According to GFN1-xTB (tight binding), Mo4S7Se (Cm) (remark: doubtful: it relaxed to a cell whose proportions differ from the given one's by over 8%) has a theoretical direct band gap of 1.109 eV.
According to HSE06@PBE, α-cristobalite-like CO₂ (uniaxially strained by +1.5% along [001]) has a theoretical direct band gap of 9.141 eV.